Computed values

rhombohedral Sn₂ZnCdO₆ (R3, #146) (ordered R3 structure with 100% unlike-atom pairs) was studied in MACE-MPA-0+D3(BJ) (machine-learned potential), where its relative energy vs. the R3 ordering with 46% heteroatomic pairs equals 7.674 meV per atom.

Within DFT (r2SCAN), Li2NbSbO6 (R3) (R3 order with 100% unlike pairs) (remark: doubtful: it includes the strain energy of another functional's geometry) is found to have a relative energy vs. the R3 ordering with 46% heteroatomic pairs of -66.54 meV per atom.

Within DFT (r2SCAN), rhombohedral AlGa₂ScO₆ (R3, #146) (ordered R3 structure with 54% unlike-atom pairs) (remark: doubtful: it includes the strain energy of another functional's geometry) is found to have a relative energy vs. the R3 ordering with 46% heteroatomic pairs of -0.718 meV per atom.

rhombohedral NbAlMg₂O₆ (R3, #146) (ordered R3 structure with 54% unlike-atom pairs) was studied in DFT-PBE, where its relative energy vs. the R3 ordering with 46% heteroatomic pairs equals 11.13 meV per atom.

Within DFT-PBEsol, rhombohedral BiNbLi₂O₆ (R3, #146) (ordered R3 structure with 50% unlike-atom pairs) is found to have a relative energy vs. the R3 ordering with 46% heteroatomic pairs of 83.78 meV per atom.